LDA on r²SCAN+rVV10 geometries gives a slab model of the tetragonal HfO2 (101) surface (P42/nmc, free-standing, 6 cation layers) (indexed on a 3.6 × 3.6 × 5.2 Å cell, bare, doped with 1 Mg for Hf and 1 O vacancy per 45 Å² cell, dopants in the second cation layer) (remark: the same calculation in r2SCAN+rVV10 missed its lab check; the doped film is only metastable; includes the doped film's leaving its phase with the dopants in the middle) a segregation energy from the film's middle (negative if favorable) of 0.255 eV per Mg.
LDA on r²SCAN+rVV10 geometries predicts that free-standing α-Al2O3 in the corundum structure (R-3c, (10-10) slab, thickness = 8 cation layers) (indexed on a 4.8 × 4.8 × 13.0 Å cell, 2×1 cell, bare, doped with 2 Mg for Al and 1 O vacancy per 123 Å² cell, dopants in the second cation layer) (remark: the same calculation in r2SCAN+rVV10 missed its lab check; includes a move of the O vacancy to the surface) has a segregation energy from the film's middle (negative if favorable) of -0.498 eV per Mg.